rhombohedral IMo₃Se₃ in R3̄, neutral Mo-site vacancy (VMo), 28-atom supercell, elemental reference states by HSE06 (remark: doubtful: it includes the strain energy of another functional's geometry) → E_f 2.13 eV